First-principles data

crystal & symmetry & case & method & result \\
\hline
ScMo2S4Cl3 & P312 & - & r2SCAN+rVV10, harmonic & lowest zone-centre optical mode frequency calculated with r2SCAN (negative if imaginary) 11 cm-1; highest q = 0 phonon frequency from the analytic part of the r2SCAN dynamical matrix 473 cm-1; lowest cell-doubling phonon frequency (r2SCAN, negative if imaginary) 6 cm-1; largest imaginary phonon frequency (r2SCAN, given as negative, 0 if none) 0 cm-1; maximum phonon frequency (r2SCAN) 474 cm-1; centre of gravity of the r²SCAN vibrational density of states 253 cm-1 \\
Ni$_2$K$_3$O$_4$ & Cmcm & - & r2SCAN+U & highest magnetic moment on any atom 0.79 μB; J$_s$ 0.00 T; E(lowest non-FM order) − E(FM) -1.2 meV per magnetic atom \\
InTlCa$_2$ & Fm$\bar{3}$m & (321) surface & r2SCAN meta-GGA & specific surface energy 0.71 J/m^2 \\
MgCd$_2$PI$_3$ & Pm & - & r2SCAN meta-GGA & high-frequency dielectric constant ε$_∞$ (r2SCAN) 4.79 \\
InMn & P4/mmm & (201) surface & r2SCAN meta-GGA & specific surface energy 0.91 J/m^2 \\
TiSc$_4$N$_4$ & I4/m & - & r2SCAN meta-GGA & modulus of elasticity in shear 123 GPa; modulus of elasticity in tension 301 GPa \\
LaSb$_9$As & P4/nmm & - & r2SCAN+rVV10 & computed VBM–CBM gap 0.00 eV \\
LaMn & Pm-3m & - & r2SCAN meta-GGA & formation energy per atom 0.06 eV/atom \\
Cd$_{15}$Nd$_4$S$_{21}$ & Cm & - & r2SCAN with the gap of HSE06, with independent particles & extinction coefficient κ of the film at a wavelength of 193 nm 1.37; 193 nm refractive index (RI) of the film 2.43 \\
PF$_3$ & R$\bar{3}$ & - & HSE06+D3 & average volume per atom 18.8 Å3/atom \\
In2AsTe & R-3m & - & r2SCAN meta-GGA & formation energy per atom -0.31 eV/atom \\
Ir$_3$AgO$_8$ & Immm & - & r2SCAN meta-GGA & formation energy per atom -0.71 eV/atom \\